Formula; Space group; Case; Method; Result
Y2Ir6Si; Fm-3m; -; r2SCAN meta-GGA; net magnetic moment μ 0.00 μ_B/atom
Ca3 O9 Sr2; C2/m, #12; (103) surface; r2SCAN meta-GGA; specific surface energy 0.38 J/m²
Ag1 As1 Na2; Cmme, #67; (001) surface; r2SCAN+rVV10; specific surface energy 0.29 J/m²
La2 Os1; Pnma, #62; (010) surface; r2SCAN meta-GGA; specific surface energy 0.78 J/m²
Al1 Ir2 O6; P4₂/mnm, #136; -; r2SCAN meta-GGA; net magnetic moment μ 0.00 μ_B/atom
Al1 Zn2; P-3m1, #164; slab: large; r2SCAN meta-GGA; E_ads(Cl) from r2SCAN -0.93 eV
Ag1 Al7 In8 O24; P-6m2, #187; -; HSEsol; calculated electronic band gap 2.10 eV
Zr5TiO12; Pc; -; r2SCAN+rVV10; net magnetic moment μ 0.00 μ_B/atom